Formula	Space group	Method	Result
CoInSb	F-43m	r2SCAN	reflectivity at 450 nm 38 %; reflectivity at 550 nm 55 %; reflectivity at 633 nm 53 %; reflectivity at 650 nm 51 %
hexagonal Al12Cu7Mg2	P-6, No. 174	r2SCAN	bulk modulus B 85 GPa
trigonal NiLiCs2Br6	P-3m1, No. 164	r2SCAN+U+rVV10	mean Bader basin volume V_Bader of Cs 36.4 Å³; mean Bader basin volume V_Bader of Li 3.6 Å³; mean Bader basin volume V_Bader of Ni 10.7 Å³; mean Bader basin volume V_Bader of Br 34.9 Å³
monoclinic YNaAs2O7	C2, No. 5	r2SCAN	formation enthalpy -2.15 eV atom⁻¹